Calculations on tetragonal HgNaF4 (I-4m2) with r²SCAN yield a volume of 15 Å³ per atom.
With r²SCAN, we obtain for tetragonal Mo4SnO6 (P4/mbm) a volume of 12 Å³ per atom.
With r2SCAN+D4, we obtain for monoclinic SbBrF2 (C2) a volume of 22 Å³ per atom.
With r²SCAN, we obtain for orthorhombic Pt2MoW (Pmm2) (without spin polarization) a volume of 15 Å³ per atom.